DFT results

With r2SCAN+rVV10, we obtain for a shorted capacitor of polar (Pca21) Hf0.5Zr0.5O2 (001) on Ti-ended TiN(111) and under RuAl(110) (8 cation planes thick, ordered alloy, rock-salt TiN and CsCl-type RuAl strained to fit the film, abrupt single-domain model, polarization counted from cubic fluorite, at the bottom electrode) (remark: this method missed its lab check; includes any change in the interface's bonding) a change in electron barrier height on polarisation reversal (pointing away from the electrode minus towards it) of 0.65 eV and an effective screening length λ_eff of 0.055 Å.
Calculations on the recoil ejection of Cu from the surface of clean (110) surface of copper (θ = 50° from the outward normal, φ random over open azimuths, highest atom Cu with 7 Cu-Cu surface bonds, ER = 10.89 eV, 0.72 nm² cell, T = 0 K, one trajectory) with r2SCAN molecular dynamics (remark: may be off, as the trajectory didn't conserve energy well) yield an atomic-sphere magnetic moment of the Cu at t = 13.96 fs of 0.00 μB, an atomic-sphere magnetic moment of the Cu at t = 28.53 fs of 0.00 μB, an atomic-sphere magnetic moment of the Cu at t = 43.4 fs of 0.00 μB, an atomic-sphere magnetic moment of the Cu at t = 60.38 fs of 0.00 μB, an atomic-sphere magnetic moment of the Cu at t = 79.55 fs of 0.00 μB and an atomic-sphere magnetic moment of the Cu at t = 103.18 fs of 0.00 μB.
Calculations on a •N≡Al2Ga dangling bond with an added F, near the interface of SiO2 on polar-face Al0.25Ga0.75N (N-face Al0.25Ga0.75N(000-1)/SiO2, interface no. 2, 1.0 Å on the Al0.25Ga0.75N side) with TASK (remark: one site in one model; a lower structure may be missing; the passivant doesn't stay bonded at the defect; the defect moves or rebonds away from this site; the same calculation in HSE06 missed its lab check) yield an Et − Ev (0/-1), Al0.25Ga0.75N of 1.25 eV and an Et − Ev (-1/-2), Al0.25Ga0.75N of 1.84 eV.
With HSE06 ΔSCF, we obtain for an N atom (bonded to 3 Si at 1.71 to 1.76 Å; 3.9 Å from the defect's centre; 4.3 Å into the amorphous Si3N4 from the interface) at an N vacancy (charge +1; 3.6 Å into the amorphous Si3N4 from the interface) in a stack of (111)Si/Si3N4 structure (remark: atoms' shifts narrowly missed their lab check; one small model of the interface; atoms move off their sites) a N 1s core-level shift (CLS) referenced to the same atom in the defect-free cell of 0.86 eV.
With PBEsol on HSE06 geometries, we obtain for a defect pair of a Sc dopant on a Si site and F at an interstitial site in 4H-SiC (4H polytype, charge -1, spin 1/2, on the quasi-cubic site of Si, about C1 symmetry, nucleus: C with 4 Si at 1.87 to 1.90 Å, 2.69 Å from the atom with the most spin) (remark: this charge is never the stable one) a ¹³C isotropic hyperfine parameter a_iso of 22.2 MHz, a dipolar ¹³C hyperfine coupling constant T (A∥ = a_iso + 2T) of 8.45 MHz and a Voronoi atomic spin population ρ of 0.081 electrons.
Calculations on a free-standing 1.18 nm thick (111) film of Mo (Im-3m) (13 atomic layers, with 5.8 Cl atoms/nm² adsorbed in an ordered layer on the top face, 300 K, current along [1-21]) with DFT (r2SCAN) (remark: not checked against measurements) yield a ballistic conductance per width G/W at -0.2 eV relative to the Fermi level of 6.55 G₀/nm, a ballistic conductance per width G/W at -0.1 eV relative to the Fermi level of 6.15 G₀/nm, a ballistic conductance per width G/W at +0.1 eV relative to the Fermi level of 6.65 G₀/nm and a ballistic conductance per width G/W at +0.2 eV relative to the Fermi level of 4.89 G₀/nm.
With r2SCAN+rVV10, we obtain for the hydroxylated, reconstructed SrO-terminated (001) surface of tetragonal SrTiO3, with OH bridging two Sr and lattice OH, after adsorbing 1.7 HCl per nm² (cell area 1.21 nm²) (remark: a rebuilt layer, which a real surface needn't reach) a Q_Bader (mean) of added Cl bound to 2 Sr of -0.81 e and a ⟨d(Cl–Sr)⟩ for added Cl bonded to 2 Sr of 3.003 Å.
Calculations on a defect pair of an O vacancy defect and H at an interstitial site in hafnium zirconium oxide (HfZrO4) (Pc) (O site, 2 Hf + 1 Zr neighbours at a mean 2.11 Å, net moment 1 μB at charge +2 and 0 μB at charge +1, metastable form at charge +2) with hybrid DFT (HSE06) (remark: one charge is never the lowest (negative U); the pair isn't bound at some charges; the host itself traps this carrier about as well) yield a (2+/+) CTL above the VBM of 0.32 eV and a (2+/+) CTL below the CBM of 5.29 eV.
With RPBE//rev-vdW-DF2, we obtain for the reaction 2 WOCl4(g) + 3/2 Si2H6(g) → W(s) + WO2Cl2(g) + 3 SiCl2(g) + 9/2 H2(g) (remark: this method missed its lab check, putting depositions too far uphill) an electronic contribution to the reaction energy of 1.02 eV, a free energy of reaction, ΔGr, at 200 °C and a partial pressure of 1 bar for each gas of -2.47 eV, a free energy of reaction, ΔGr, at 300 °C and a partial pressure of 1 bar for each gas of -3.12 eV and a free energy of reaction, ΔGr, at 400 °C and a partial pressure of 1 bar for each gas of -3.78 eV.
With HSE06 on r2SCAN geometries, we obtain for Ga-site-doped GaAs (F-43m) with 6.9×10²⁰ Ca atoms per cm³ (3.12% of that sublattice) (periodic neutral impurities, r2SCAN lattice of the undoped host, spin-orbit coupling neglected) (remark: this method missed its lab check) a computed band-gap change ΔEg for jellium hole doping of the pure host to the same carrier concentration of -0.017 eV, an optical gap widening in a charged cell of the undoped host with as many holes and a uniform negative background of 0.424 eV, a m*_opt (undoped host + jellium, same hole concentration) of 0.401 m_e and an unscreened ħω_p (undoped host, same hole concentration in jellium) of 1.54 eV.
With PBEsol (partly with r2SCAN force constants) + T-matrix and Boltzmann transport, we obtain for interstitial Cu in monoclinic HfO2 (P21/c) (charge +1, no free-carrier scattering, 1e20 defects/cm³, averaged over directions) (remark: the same calculation in r2SCAN missed its lab check on dopants that give free carriers; the defect's scattering is probably a little low; the host's anharmonic force constants fit less well than usual) a κL at 200 K of 17.5 W/m·K, a κL at 400 K of 8.59 W/m·K and a κL at 600 K of 5.91 W/m·K.
With DFT (r2SCAN), we obtain for N vacancy close to the GaN(1-100)/SiO2 interface (0.5 Å into the GaN from interface 1, at a site bonded to 3 Ga + 1 Si, Fermi level at the VBM of GaN, against N2 molecules) (remark: one site in one model; not checked against measurements) a defect formation energy E_f for q = -1 of 6.33 eV and a defect formation energy E_f for q = -2 of 9.82 eV.